First-principles data

When C4H5N3O2 (space group P1) (pressurized to 4 GPa) is calculated with HSE06+D3, the calculated energy band gap is 2.88 eV.